triclinic GaPSeS3 in P1, N atom occupying a Se lattice site (NSe)
functional: r2SCAN with HSE06 band edges
remark: further charges may be stable
full width at half maximum of the emission band at 300 K for electron capture at charge 0: 0.49 eV

Mg3Si6P8 in P4332, S on P's site, site 24e at 0.11 0.14 0.38
functional: r2SCAN with HSE06 band edges
full width at half maximum of the emission band at 300 K for hole capture at charge -1: 0.45 eV

triclinic ZnC6H2O4N2·2H2O in P-1, S atom occupying an O lattice site (SO), atomic position 2i: 0.34, 0.63, 0.32
functional: r2SCAN+rVV10 with HSE06 band edges
full width at half maximum of the emission band at 300 K for electron capture at charge +1: 0.65 eV

α-dibismuth trimolybdenum dodecaoxide, Mo self-interstitial (Mo_i)
functional: r2SCAN with HSE06 band edges
remark: further charges may be stable
full width at half maximum of the emission band at 300 K for electron capture at charge +6: 0.55 eV